Calculated properties

OFR2 predicts that Yb2Pd5Pt (space group I4/mmm) has a formation energy of -0.77 eV atom⁻¹.